First-principles data

When hydrogen interstitial (H_i) in a-In-Ga-Sn-O with In:Ga:Sn = 4:1:1 (average over samples, Fermi energy at the conduction band bottom, with respect to ½H2) is calculated with HISS (remark: a learned potential made the glass; not checked against measurements), the ΔE_f of the most stable configuration among the sites, q = +1 is -1.30 eV and the E_form at the most stable site (q = -1, hydride only for q = -1) is 0.64 eV.
We ran HISS on hydrogen interstitial (H_i) in a-In-Sn-Zn-O with In:Sn:Zn = 4:1:1 (average over samples, Fermi energy at the conduction band bottom, with respect to ½H2) (remark: a learned potential made the glass; not checked against measurements) and found that its ΔE_f of the most stable configuration among the sites, q = +1 is -1.32 eV and its E_form at the most stable site (q = -1, hydride only for q = -1) is 0.65 eV.
When interstitial H in amorphous In2O3 (in cells of 150 atoms) (model 3 (150 atoms/cell), Fermi level at E_C, reservoir ½H2) is calculated with HSE06 (remark: a learned potential made the glass; not checked against measurements), the ΔE_f of the most stable configuration among the sites, q = +1 is -1.66 eV and the E_form at the most stable site (q = -1, hydride only for q = -1) is 1.49 eV.
When interstitial H in amorphous In-Ge oxide (In:Ge = 5:1) (155-atom sample no. 4, Fermi level at the conduction band minimum, against ½H2) is calculated with HISS (remark: a learned potential made the glass; not checked against measurements), the ΔE_f of the most stable configuration among the sites, q = +1 is -1.04 eV and the E_form at the most stable site (q = -1, hydride only for q = -1) is 0.41 eV.
When interstitial H in amorphous In-W-Zn oxide (In:W:Zn = 3:1:2) (155-atom sample no. 6, Fermi level at the conduction band minimum, against ½H2) is calculated with HISS (remark: a learned potential made the glass; not checked against measurements), the ΔE_f of the most stable configuration among the sites, q = +1 is -0.43 eV and the E_form at the most stable site (q = -1, hydride only for q = -1) is -0.67 eV.
When interstitial H in amorphous In-Hf-Zn oxide (In:Hf:Zn = 3:1:2) (145-atom sample no. 3, Fermi level at the conduction band minimum, against ½H2) is calculated with HSE06 (relaxed in HSE06) (remark: a learned potential made the glass; not checked against measurements; includes a lasting rearrangement of the glass), the formation energy of a hydroxyl with two nearby trapped electrons at the most stable site in charge state -1 is -0.26 eV.
We ran r2SCAN on interstitial H in amorphous Sn-Zn-O with an Sn/Zn atomic ratio of 1/2 (model 5 (154 atoms/cell), Fermi level at E_C, reservoir ½H2) (remark: a learned potential made the glass; not checked against measurements; includes a lasting rearrangement of the glass) and found that its formation energy of a hydroxyl with two nearby trapped electrons at the most stable site in charge state -1 is -0.64 eV.
When interstitial H in amorphous In-Sn-O with an In/Sn atomic ratio of 5/1 (model 2 (155 atoms/cell), Fermi level at E_C, reservoir ½H2) is calculated with r2SCAN (remark: a learned potential made the glass; not checked against measurements; the trap may ionise in a larger cell; includes a lasting rearrangement of the glass), the formation energy of a hydroxyl with two nearby trapped electrons at the most stable site in charge state -1 is 0.63 eV.
We ran HISS on oxygen vacancy in amorphous In–Ga–Zn–O (In:Ga:Zn = 3:1:2) (model 2 (168 atoms/cell), Fermi level at E_C, reservoir ½O2) (remark: a learned potential made the glass; not checked against measurements) and found that its ΔE_f of the most stable configuration among the sites, q = +2 is 2.54 eV.
We ran r2SCAN on oxygen vacancy (V_O) in amorphous indium zinc oxide with In:Zn = 1:1 (model 3 (162 atoms/cell), Fermi level at E_C, reservoir ½O2) (remark: a learned potential made the glass; not checked against measurements) and found that its ΔE_f of the most stable configuration among the sites, q = +2 is 1.12 eV.
We ran r2SCAN on hydrogen interstitial in a-SnO2 (model 5 (156 atoms/cell), Fermi level at E_C, reservoir ½H2) (remark: a learned potential made the glass; not checked against measurements) and found that its ΔE_f of the most stable configuration among the sites, q = +1 is -1.83 eV and its E_form at the most stable site (q = -1, hydride only for q = -1) is 1.02 eV.
We ran HSE06 (relaxed in HSE06) on interstitial H in amorphous Sn-Zn-O with an Sn/Zn atomic ratio of 1/1 (model 3 (155 atoms/cell), Fermi level at E_C, reservoir ½H2) (remark: a learned potential made the glass; not checked against measurements; includes a lasting rearrangement of the glass) and found that its formation energy of a hydroxyl with two nearby trapped electrons at the most stable site in charge state -1 is -0.56 eV.
When an O vacancy in amorphous In-Zn oxide (In:Zn = 5:1) (174-atom sample no. 5, Fermi level at the conduction band minimum, against ½O2) is calculated with HSE06 (remark: a learned potential made the glass; not checked against measurements; corrected for the glass's own relaxation), the ΔE_f of the most stable configuration among the sites, q = +2 is 1.01 eV.
When interstitially incorporated H in amorphous In–Ga–Sn–Zn–O (atomic ratio In:Ga:Sn:Zn = 2:1:1:2) (model 2 (145 atoms/cell), Fermi level at E_C, reservoir ½H2) is calculated with HSE06 (remark: a learned potential made the glass; not checked against measurements; the trap may ionise in a larger cell), the formation energy of a hydroxyl with two nearby trapped electrons at the most stable site in charge state -1 is 0.44 eV.
When interstitial H in amorphous In-Si-O with an In/Si atomic ratio of 5/1 (model 5 (155 atoms/cell), Fermi level at E_C, reservoir ½H2) is calculated with HISS (remark: a learned potential made the glass; not checked against measurements), the ΔE_f of the most stable configuration among the sites, q = +1 is -0.80 eV, the E_form at the most stable site (q = -1, hydride only for q = -1) is 0.94 eV and the formation energy of a hydroxyl with two nearby trapped electrons at the most stable site in charge state -1 is -0.32 eV.
We ran HISS on hydrogen interstitial (H_i) in a-In-Ga-Zn-O with In:Ga:Zn = 1:3:2 (model 3 (168 atoms/cell), Fermi level at E_C, reservoir ½H2) (remark: a learned potential made the glass; not checked against measurements; includes a lasting rearrangement of the glass) and found that its formation energy of a hydroxyl with two nearby trapped electrons at the most stable site in charge state -1 is -0.29 eV.
When hydrogen interstitial (H_i) in a-In-Sn-Zn-O with In:Sn:Zn = 1:1:1 (model 5 (150 atoms/cell), Fermi level at E_C, reservoir ½H2) is calculated with r2SCAN (remark: a learned potential made the glass; not checked against measurements; the trap may ionise in a larger cell), the formation energy of a hydroxyl with two nearby trapped electrons at the most stable site in charge state -1 is 0.00 eV.
We ran r2SCAN on hydrogen interstitial (H_i) in a-In-Si-Zn-O with In:Si:Zn = 3:1:2 (average over samples, Fermi energy at the conduction band bottom, with respect to ½H2) (remark: a learned potential made the glass; not checked against measurements) and found that its ΔE_f of the most stable configuration among the sites, q = +1 is -1.17 eV and its E_form at the most stable site (q = -1, hydride only for q = -1) is 0.64 eV.
We ran HSE06 on interstitial H in amorphous In-Mg-O with an In/Mg atomic ratio of 5/1 (model 4 (145 atoms/cell), Fermi level at E_C, reservoir ½H2) (remark: a learned potential made the glass; not checked against measurements; includes a lasting rearrangement of the glass) and found that its formation energy of a hydroxyl with two nearby trapped electrons at the most stable site in charge state -1 is 0.38 eV.
When interstitial H in amorphous In-Ti-O with an In/Ti atomic ratio of 5/1 (model 4 (155 atoms/cell), Fermi level at E_C, reservoir ½H2) is calculated with DD-PBE0 (remark: a learned potential made the glass; not checked against measurements; includes a lasting rearrangement of the glass), the formation energy of a hydroxyl with two nearby trapped electrons at the most stable site in charge state -1 is -0.09 eV.